r²SCAN+U+rVV10 predicts that CoU₂F₁₀·8H₂O in No. 14 has a hole mass parallel to the c-axis of 27 m₀.
r²SCAN predicts that Ba₇Ir(BO₃)₆ in No. 148 has an electron effective mass mn* (density of states) of 10 m₀, an effective density of states in the conduction band at 300 K of 8.2e+20 cm⁻³, an energy distance to the next-lowest conduction band with the same spin orientation of 2.79 eV, an opposite-spin CB edge relative to the overall CB minimum of 2.56 eV, a hole mass of 33 m₀ and a valence-band density-of-states effective mass of 8.8 m₀.
r²SCAN predicts that Ag₂Al₂GeO₆ in No. 12 has a stiffness coefficient c11 of 294 GPa, a stiffness coefficient c12 of 84.1 GPa, a stiffness coefficient c13 of 34.0 GPa, a stiffness coefficient c22 of 289 GPa, a stiffness coefficient c23 of 45.8 GPa and a stiffness coefficient c33 of 326 GPa.
r²SCAN+U shifted to the HSE06 gap gives Y2FeCrO6 in P21/c a refractive index n (λ → ∞) of 2.15, an optical dielectric constant of 4.62, a real part of the complex refractive index at 589 nm of 2.22, an optical birefringence (λ → ∞) of 0.047, a birefringence value (Δn) at λ = 589 nm of 0.057 and an Abbe value of 19.
r²SCAN predicts that K2PbO2 in P-1 has an electron effective mass mn* (density of states) of 0.92 m₀, an effective density of states in the conduction band at 300 K of 2.2e+19 cm⁻³, an energy difference between the first and second conduction bands of 0.55 eV, a hole mass of 3.8 m₀, a valence-band density-of-states effective mass of 5.0 m₀ and an effective DOS Nv (T = 300 K) of 2.8e+20 cm⁻³.
r²SCAN gives VFe2Co in Fm-3m a total magnetic moment per atom of 1.4 μ_B/atom.
r²SCAN gives Cr₂CoB₂ in No. 71 a mean atomic volume of 9 Å3/atom.
r²SCAN gives Rh₆Zn₅Ge in No. 65 an average volume of rhodium atoms by Bader partitioning of 16.0 Å^3, an average volume of zinc atoms by Bader partitioning of 10.4 Å^3 and an average volume of germanium atoms by Bader partitioning of 11.8 Å^3.